Within r2SCAN+rVV10, a neutral Sr vacancy in SrRh2 (space group Fd-3m) (24-atom cell) is found to have a DOS near EF (about ±0.4 eV) of 1.135 states/eV per atom.

CuTa (space group R-3m, No. 166) was studied in PBE, where its DOS near EF (about ±0.4 eV) equals 0.741 states/eV per atom.

Within r²SCAN, Ni-site Li (site 2 of 5) in Ni5Pd2IrSi8 (space group Pm, No. 6) (20% Li) is found to have a DOS near EF (about ±0.4 eV) of 0.300 states/eV per atom.

TaBiS4 (space group Cm, No. 8) was studied in PBE+D3(BJ) (remark: doubtful), where its DOS near EF (about ±0.4 eV) equals 0.259 states/eV per atom.

Within r2SCAN+rVV10, Sb2Te3 (space group Immm, No. 71) is found to have a DOS near EF (about ±0.4 eV) of 0.595 states/eV per atom.

theta-Al2Cu (space group I4/mcm) was studied in AM05, where its DOS near EF (about ±0.4 eV) equals 0.341 states/eV per atom.

C-site N in Fe2Li2CS (space group P4mm, No. 99) (1 in 4) was studied in LAK (remark: doubtful), where its DOS near EF (about ±0.4 eV) equals 0.333 states/eV per atom.

Al4PbIn (space group P2/m, No. 10) was studied in LDA, where its DOS near EF (about ±0.4 eV) equals 0.443 states/eV per atom and its formation energy referenced to the P-3m1 phases of InAl2 and PbAl2 equals 9.386 meV/atom.

Sb substituting for Ge in A15 Nb3Ge (space group Pm-3n) (1 in 8) was studied in PBEsol (remark: doubtful), where its DOS near EF (about ±0.4 eV) equals 0.960 states/eV per atom.

Within WC, Mo-site Nb (site 2 of 2) in MoN (space group P6_3/mmc, No. 194) (1 in 16) is found to have a DOS near EF (about ±0.4 eV) of 0.430 states/eV per atom.

A neutral vacant Hf site in ordered Hf0.5Ti0.5NbSi2 (space group R3m, No. 160) (32-atom cell) was studied in vdW-DF-cx, where its DOS near EF (about ±0.4 eV) equals 0.588 states/eV per atom.

Te substituting for P (site 2 of 4) in GaAl5As2P4 (space group Cm) (1 in 12) was studied in r²SCAN, where its DOS near EF (about ±0.4 eV) equals 0.137 states/eV per atom.

O-site N (next to 4 Be) in CuBe3O4 (space group Amm2, No. 38) (1 in 16) was studied in r²SCAN, where its DOS near EF (about ±0.4 eV) equals 0.247 states/eV per atom, its spin polarization near EF equals -83.69 %, its net magnetic moment of the simulation cell (spin only) equals 5 μ_B and its maximum local spin moment equals 0.701 μ_B.

ordered WSe0.5Te1.5 (space group Pm, No. 6) was studied in optB88-vdW, where its DOS near EF (about ±0.4 eV) equals 0.267 states/eV per atom.

Within PBEsol, NiCoZr2Si4 (space group Pm, No. 6) is found to have a DOS near EF (about ±0.4 eV) of 0.402 states/eV per atom.

Within PBEsol, VNbTaN3 (space group P-6, No. 174) (remark: doubtful) is found to have a DOS near EF (about ±0.4 eV) of 0.215 states/eV per atom.